vacuum-separated Hf0.5Zr0.5O2 (001) slab containing 4 cation planes and constructed from the tetragonal structure (space group P42/nmc), indexed on a 3.6 × 3.6 × 5.2 Å cell, Hf and Zr in alternate planes, in-plane lattice relaxed, with areas as cut, bare by r²SCAN+rVV10 (remark: not checked against measurements; the film left that phase as it relaxed, and what it became depends on the search) -> surface excess energy per unit area relative to the parent crystal, averaged over both sides 1.191 J/m², total energy relative to the bulk m-phase (P21/c) 571.1 meV per cation, absolute value of the vacuum-level discontinuity across the film 0.00 eV
free-standing (101) slab of polar orthorhombic (Pca21) HfO2 with 12 cation layers, bulk polarization along c, pristine surfaces by one-shot HSE06 on r²SCAN+rVV10 orbitals and geometries (remark: not checked against measurements; includes the effect of the field from its faces' net charge; it may have no barrier to the lower form; only metastable) -> surface excess energy per unit area relative to the parent crystal, averaged over both sides 2.052 J/m², total energy relative to the bulk m-phase (P21/c) 460.4 meV per cation
free-standing (011) slab of polar orthorhombic (Pca21) ZrO2 with 8 cation layers, uncapped clean surfaces, c-axis polar, sides named for the polarization inherited from the bulk on cutting by LDA on r²SCAN+rVV10 geometries (remark: not checked against measurements; the film left that phase as it relaxed, and what it became depends on the search) -> surface excess energy per unit area relative to the parent crystal, averaged over both sides 1.439 J/m², total energy relative to the bulk m-phase (P21/c) 464.7 meV per cation, difference in vacuum energy level, positively poled face minus negatively poled face 0.00 eV